Computed values

DFT-PBEsol run on monoclinic Ba5MgTe5S in Cm finished: direction-averaged hole mass m_h (harmonic mean) = 0.421 m₀
DFT-r2SCAN run on CaCo2Ga2 in I4/mmm finished: average DOS within approximately ±0.2 eV of the Fermi level = 0.404 states/eV per atom, G_Hill = 41.17 GPa, aggregate Young's modulus Y (VRH) = 107.0 GPa, single-crystal elastic constant C11 = 152.7 GPa, single-crystal elastic constant C12 = 53.20 GPa, single-crystal elastic constant C13 = 68.76 GPa